monoclinic HfO2 [P2_1/c], interstitial N atom complexed with Zr at the Hf position, charge +2, spin 1/2, about C1 symmetry, nucleus: Hf with 7 O at 2.03 to 2.26 Å and 1 N at 2.93 Å, 2.93 Å from the atom with the most spin by HSE (remark: the isotropic part lacks core polarization) => ¹⁷⁷Hf principal hyperfine coupling constant (smallest in magnitude) 19.0 MHz, ¹⁷⁷Hf A-tensor eigenvalue of intermediate magnitude 19.3 MHz, ¹⁷⁷Hf principal hyperfine coupling constant (largest in magnitude) 24.1 MHz
amorphous Ga-Zn-O with Ga:Zn = 2:1, O atom (of a hydroxyl; neighbours Ga at 1.84 Å (which has 4 O), Zn at 1.89 Å (4 O); H at 0.987 Å; 0.99 Å from the defect) at interstitial H (charge +1; as a hydroxyl; nearest metals Zn at 2.4 Å, Ga at 2.5 Å, Ga at 2.8 Å, Ga at 2.8 Å and Ga at 2.9 Å) by r2SCAN with a full core hole (remark: such values missed their lab check; a learned potential made the glass; includes a lasting rearrangement of the glass) => O K-edge XANES onset shift (same atom, with defect minus without) 1.61 eV, O K-edge XANES centroid shift (same atom, with defect minus without) 1.10 eV